First-principles data

- bare Ru(0001) as against amorphous SiO2 with 4.1 × 10¹⁴ OH/cm², initial uptake of tricarbonyl(trimethylenemethane)ruthenium after the inhibitor acetylacetone (enol) (100 Pa; a full layer wherever it stays), p_precursor = 10 Pa: transition-state theory on rev-vdW-DF2//r2SCAN+rVV10 (no better than guessing on published processes) (remark: this method missed its lab check on sticking probabilities; first steps on ideal surfaces, not a film's selectivity; one patch of a glass that a learned potential made; the limits are for a further step that takes 1 s or no time; the reference surface relaxed to a lower form; the slab has a lower form; this approach missed its lab check on selectivity; uptake on Ru(0001) is rough) lower limit of the common logarithm of the Ru(0001)-to-SiO2 uptake-rate ratio at 250 °C -2.3, lower limit of the common logarithm of the Ru(0001)-to-SiO2 uptake-rate ratio at 350 °C -1.8, orders of magnitude by which uptake on Ru(0001) is faster than on SiO2 at 250 °C, upper limit 0.1, orders of magnitude by which uptake on Ru(0001) is faster than on SiO2 at 350 °C, upper limit 2.3